DFT results

[Au(C5H7O2)(OH)(H2O)2]⁺ cation in water, square planar, singlet, ligand bound by 1 C; ligand, in any protonation state: acetylacetonate / B3LYP-D4/C-PCM with 12 explicit outer waters / mean coordination bond length ⟨Au–C_lig⟩: 2.084 Å / Au–O(H) bond length (avg.): 1.969 Å / ⟨r(Au–OH2)⟩: 2.101 Å / number of hydrogen bonds accepted from the solute by outer-shell water molecules: 6 / number of hydrogen bonds donated to the solute by outer-shell water molecules: 3
tantalum mononitride (space group P-6m2), Na diffusing by the vacancy mechanism, on Ta's site, paired with a vacancy of Ta / PBEsol on r2SCAN geometries (remark: not checked against measurements; a structure wasn't relaxed in its final electronic state) / impurity–vacancy binding energy (positive if attractive): 0.84 eV